We ran Boltzmann equation in r2SCAN+U on AgMnVO5 in Pbam (temperature: 300) (remark: without scattering by spins) and found that its r2SCAN+U direction-averaged lattice thermal conductivity κ_L at 300 K is 3.33 W/m·K, its lowest directional κ_L at 300 K (r2SCAN+U, phonon BTE) is 2.66 W/m·K and its κ_lat anisotropy ratio (max/min) at 300 K from BTE calculations using r2SCAN with a Hubbard U correction is 1.60. We ran Boltzmann equation in r2SCAN+U on rhombohedral Ba3Ni2O6 in R-3c (temperature: 300) (remark: without scattering by spins) and found that its r2SCAN+U direction-averaged lattice thermal conductivity κ_L at 300 K is 3.18 W/m·K, its lowest directional κ_L at 300 K (r2SCAN+U, phonon BTE) is 3.11 W/m·K and its κ_lat anisotropy ratio (max/min) at 300 K from BTE calculations using r2SCAN with a Hubbard U correction is 1.06.